PBEsol predicts that Fe2S3 (#11) has a minimum nearest-neighbour distance for Fe of 2.182 Å.